Compound & System & Method & Remark & Result \\
\hline
thermal ALD of CoSi on Co/Si-terminated CoSi(100) using Co(CO)3(NO), SiH4 and H2 in sequence & doses: 10 Pa for 2 s then 100 Pa for 10 s then 100 Pa for 10 s, with 5 s purges & a mean-field microkinetic model on RPBE//rev-vdW-DF2 (worse than guessing on published processes) & this model missed its lab check; growth from the precursor alone may be false; the model has no sink for the precursor's carbon, so any that stays limits growth; saturation is unsure, as dense layers rebuild the surface; no growth of CoSi, with solid Si3N4 favoured; that may be false, as this functional puts deposition too far uphill; not yet steady & net Co growth per cycle (100 °C) 0.034 atoms/nm²; net Si growth per cycle (100 °C) 0.068 atoms/nm² \\
thermal atomic layer deposition of CoSi2 by sequential exposure of the Si-terminated CoSi2(111) surface to Co(Me-amd)2 and SiH4 & doses: 10 Pa for 2 s then 100 Pa for 10 s, with 5 s purges, Me-amd: N,N'-dimethylacetamidinate & a mean-field microkinetic model on rev-vdW-DF2 (worse than guessing on published processes) & this model missed its lab check; growth from the precursor alone may be false; the precursor already loosens a ligand as it lands; the model has no sink for the precursor's carbon, so any that stays limits growth; unlimited, CVD-like growth from an endless supply of gas, with solid C favoured; the amount may depend on the film's assumed reach & net Co growth per cycle (400 °C) 120 atoms/nm²; net Si growth per cycle (400 °C) 240 atoms/nm² \\
thermal ALD of Co on Co(0001) using CoCl2 and CH3OH & doses: 10 Pa for 2 s then 100 Pa for 10 s, with 5 s purges & a mean-field microkinetic model on RPBE//rev-vdW-DF2 (worse than guessing on published processes) & this model missed its lab check; growth may be false or begin too cold, as the functionals may put it too far downhill; no growth of Co; that may be false, as this functional puts deposition too far uphill & net Co growth per cycle (100 °C) 0.00 atoms/nm²; net Co growth per cycle (200 °C) 0.00 atoms/nm²; net Co growth per cycle (300 °C) 0.00 atoms/nm²; net Co growth per cycle (400 °C) 0.00 atoms/nm² \\